Simulation summary

RhSnY₂(100) (#11), film thickness 11.6 Å; optB88-vdW; electronic density of states near the Fermi level (within about 0.2 eV) 0.761 states/eV per atom
Al₃BiGaP₃ (#160); HISS; cell volume per atom 22.6 Å³ per atom
AlGaMgSe₂Te₂ (#5); r²SCAN; cell volume per atom 29.1 Å³ per atom
B₂NbNi (#62); r²SCAN+SOC (remark: doubtful: the average over energy may be far from the value at the Fermi level itself, and can even change the other way); electronic density of states near the Fermi level (within about 0.4 eV) 0.363 states/eV per atom
YRhPO (P4/nmm), (100) surface, 3.9 Å film; LDA; computed energy gap 0.00 eV
LiSe₂Zr(101̄0) (#164), film thickness 9.6 Å; r²SCAN; E_surf 0.60 J/m^2
Rh₃Ru (#221), neutral Rh vacancy (V_Rh), rhodium-rich, 32 atoms/cell; PET-OMat-S (machine-learned potential); energy of formation 2.27 eV
SSb₂Te₂ (#8), neutral S self-interstitial (Sᵢ), simulation box of 30 atoms; rev-vdW-DF2; maximum host-atom displacement Δr_max 0.718 Å
FeRh₂Se₄ (#2); GGA-PBEsol; electronic density of states near the Fermi level (within about 0.4 eV) 0.632 states/eV per atom; largest local magnetic moment (spin contribution) 1.430 μ_B
Ag₅Zr₃ (#123); HSE; computed energy gap 0.00 eV
Ta2W3Mo4 (P-3m1); EAM (force field); compression modulus 259 GPa
CaPd₂Sn (#194), neutral Ca self-interstitial (Caᵢ), simulation box of 32 atoms; r²SCAN; electronic density of states near the Fermi level (within about 0.4 eV) 0.434 states/eV per atom
GeSi₉Sn₂ (#156), Ga-for-Ge substitution (Ga_Ge), substituted fraction x = 1/4; HSE; electronic density of states near the Fermi level (within about 0.4 eV) 0.058 states/eV per atom
K2ScInO4 (P2/m), P substituting for O (next to 2 In and 1 Sc), 1 in 16; r²SCAN+rVV10; net spin magnetic moment per cell 1 μ_B; largest local magnetic moment (spin contribution) 0.492 μ_B
perovskite O₃TiY, Cl-for-O substitution (Cl_O) (5-fold site), substituted fraction x = 1/24; r²SCAN; net spin magnetic moment per cell 9 μ_B; largest local magnetic moment (spin contribution) 0.855 μ_B
Ti6C3SO (C2); BLYP; cell volume per atom 12.6 Å³ per atom
Heusler Co₂MnSi (#225), Au-for-Mn substitution (Au_Mn), substituted fraction x = 1/8; PET-OMat-S (machine-learned potential); substitution energy 2.13 eV
SSb₃Te₄Y₈ (#166), Sn-for-Sb substitution (Sn_Sb), substituted fraction x = 1/6; MS0; electronic density of states near the Fermi level (within about 0.4 eV) 0.398 states/eV per atom
alpha-zirconium monosilicide(110) (#62), film thickness 8.3 Å; r²SCAN; E_surf 1.87 J/m^2
Hf₄S₂Se₁₀TiZr (#1); HSE06+D3; cell volume per atom 24.6 Å³ per atom
K₂Se₄SnZr (#10); ωB97X (remark: doubtful); computed largest energy gap near the Fermi level 4.721 eV; computed occupied-unoccupied gap 4.721 eV
MoPt₅ (#189), neutral Pt vacancy (V_Pt) (next to 3 Mo and 9 Pt), platinum-rich, 36 atoms/cell; r²SCAN; energy of formation 1.28 eV
MgNb2C (Cm); r²SCAN (remark: doubtful: the average over energy may be far from the value at the Fermi level itself, and can even change the other way); electronic density of states near the Fermi level (within about 0.4 eV) 0.551 states/eV per atom
InPd₃ (#194); LAK; electronic density of states near the Fermi level (within about 0.4 eV) 0.641 states/eV per atom